With r2SCAN+rVV10, we obtain for the point defect Ag_i in Ba7B4S13 (space group C2/c, #15) (remark: may include the filling of a band) an Eb of one added Ag atom of -1.73 eV.